compound & space group & functional & V/N [Å^3/atom] \\
\hline
monoclinic B5P2AsSb2 & C2 & r2SCAN & 14.4 \\